First-principles data

zinc-blende GaAs, nickel-on-gallium substitution, neutral, 3 unpaired electrons by PBEsol (remark: from a small supercell, whose images affect the defect strongly; sensitive to a small gap between the defect's levels) → on-site force constant of Ni (softest direction) 9.1 eV/Å², on-site force constant of Ni (intermediate direction) 9.4 eV/Å², on-site force constant of Ni (stiffest direction) 9.4 eV/Å²
(V_N + F) near the interface of polar-oriented GaN with overlying Si3N4, 1.4 Å into the GaN from interface 1, the Ga face, (0001), of GaN against Si3N4 by HISS (remark: one site in one model; a metastable level in HSE06; the same calculation in HSE06 missed its lab check) → transition level above valence band of GaN (+2/+1) 3.43 eV, transition level above valence band of GaN (+1/0) 2.77 eV
Cu in Fm-3m, Mn-B pair (Mn on Cu's site and interstitial B), 108-site supercell, 4.07 Å apart, sharing 1 host neighbour, B beside 6 Cu by r2SCAN → magnetic moment of Mn 3.92 μB, magnetic moment of B 0.00 μB
2H-MoS2, carbon-on-sulfur substitution complexed with a fluorine-on-sulfur substitution, 2H polytype, at the measured lattice, charge -1, Cs symmetry, local vibrational mode: the 4th highest of 4, in a phonon gap by r2SCAN → share of the mode's kinetic energy (on the defect's F) 0.21, share of the mode's kinetic energy (on a Mo 1.99 Å from the defect's C, the higher in share of 2 such) 0.18, share of the mode's kinetic energy (on a Mo 1.99 Å from the defect's C, the lower in share of 2 such) 0.17, share of the mode's kinetic energy (on a Mo 1.94 Å from the defect's C) 0.13, share of the mode's kinetic energy (on the defect's C) 0.03, angle of the motion from the c axis (for the defect's F) 89 degrees
reactant adduct of the vapor-phase abstraction step Al(C2H5)3 + Cl → Al(C2H4)(C2H5)2 + HCl, doublet by PBE0-D3(BJ)//ωB97X-D3(BJ) (remark: not checked against measurements) → enthalpy at 298 K relative to the separated reactants -248.0 kJ/mol
isolated O adatom on Ir(100) by RPBE (remark: not checked against measurements) → adsorption energy from the free atom (negative if bound) -4.607 eV
the aqueous oxidation of the Ge-Ge bond of GeH(GeH3)(OH)-GeH3 (a cluster model of germanium) by H2O2 with NH3, 3 further explicit waters, etchant at 1 mol/L, its parts already together, one-step oxidation by B3LYP-D4/C-PCM (remark: this method missed its lab check; ωB97M-V's barriers for Ge and SiGe are far above those from measured etch rates) → Gibbs energy rise at 25 °C (between the two points that set ωB97M-V's barrier) 98.7 kJ/mol
bare a-Al2O3, one impact of a neutral 35 eV Ar atom, incident along the normal, on a line that passes 0.79 Å from O 0.6 Å below the top and 0.88 Å from Al 1.2 Å below the top, slab at 0 K by RPBE on r²SCAN geometries (remark: not checked against measurements; one trajectory, not a mean; a learned potential made the glass) → lasting energy change (of the relaxed slab and whatever left it, at rest, over the untouched slab and the free projectile) 2.04 eV
(101)-oriented alpha-cristobalite SiO2 with 4.9 Q3 Si-OH surface sites per nm², band of the O-H stretch of weakly hydrogen-bonded OH bonded to Si (the higher in wavenumber of 2 such; 4 modes per cell) at the reacting site after the step O-MoOCl3* + H2O → O-MoOCl2(OH)* + HCl (earlier: MoOCl4 binds at O-H and loses Cl as HCl), 1.6 nm² cell by PBEsol (remark: not checked against measurements; the product may have lower forms) → infrared intensity (per cell, field normal to the surface) 32 km/mol
Rh(111)-supported Sn6 cluster, lowest heaped or upright form by PBEsol → shortest Sn-Sn distance within the cluster 3.03 Å, shortest distance to a surface Rh atom 2.55 Å, net Bader charge on the cluster 2.07 e, net Hirshfeld spin moment on the cluster 0.0 μB, adhesion energy against the free cluster frozen in this shape (positive if bound) 15.29 eV
Mg1 Se2 Zn1 in P-4m2, tungsten-on-zinc substitution, an ordered alloy by DD-RSH-CAM → highest stable charge 2 e, lowest stable charge -1 e
N2 adsorbed on the Mo(110) surface precovered with 2.9 × 10^14 (CH3)3CN/cm², 1.75 nm² cell by rev-vdW-DF2 (remark: this method missed its lab check on clean surfaces; the clean surface's cell may differ in width) → change in adsorption energy from the clean surface (positive if weaker) 0.12 eV